A S-for-Te substitution (next to 1 Hg and 3 Mg) in MgHg3SeTe3 (R3m, No. 160) (1 in 12) was studied in DFT-LDA, where its ΔE_sub equals -0.8 eV.
Within r2SCAN meta-GGA, Mg substituting for Ag in AgInGa5 (P4/mmm) (1 in 8) (remark: doubtful) is found to have a ΔE_sub of -0.5 eV.
A Ge-for-Bi substitution in SrBi2O6 (P-31m, No. 162) (1 in 6) was studied in r2SCAN+D3(BJ)-ATM, where its ΔE_sub equals -0.8 eV.
A Na-for-Pd substitution (site 1 of 2) in D022 NbPd3 (I4/mmm, No. 139) (1 in 27) was studied in r2SCAN-L (remark: doubtful: it includes the strain energy of another functional's geometry), where its ΔE_sub equals 1.9 eV.
A C-for-Si substitution (site 7 of 10) in SnGe3Si10 (R3m, No. 160) (1 in 30) was studied in DFT (PBEsol), where its ΔE_sub equals 1.6 eV.
Substitutional Zn in vanadium (Im-3m, No. 229) (1 in 32) was studied in PET-OMat-S (machine-learned potential), where its ΔE_sub equals 0.2 eV.
A Co-for-Al substitution in Y3AlO6 (Cmc21, No. 36) (1 in 4) was studied in r2SCAN+rVV10 (remark: doubtful: it includes the strain energy of another functional's geometry), where its ΔE_sub equals 5.5 eV.
Within SevenNet-0+D3(BJ) (machine-learned potential), N substituting for O (3-fold site) in LuBiO4 (C2/c) (1 in 16) is found to have a ΔE_sub of 4.4 eV.
Within DFT-LDA, an Au-for-Pd substitution in Y3IrPd2Al3 (P31m, No. 157) (1 in 6) (remark: doubtful: it includes the strain energy of another functional's geometry) is found to have a ΔE_sub of 0.1 eV.
A P-for-Cu substitution in spinel GeCu2O4 (I41/amd, No. 141) (1 in 8) was studied in GAM (remark: doubtful: it includes the strain energy of another functional's geometry), where its ΔE_sub equals -1.3 eV.
An Al-for-Ge substitution in SnGe3Te4 (R3m, No. 160) (1 in 12) was studied in SevenNet-0 (machine-learned potential), where its ΔE_sub equals -0.1 eV.
A Nb-for-vanadium substitution in D022 VPd3 (I4/mmm, No. 139) (1 in 8) was studied in PET-OMat-S (machine-learned potential), where its ΔE_sub equals -0.6 eV.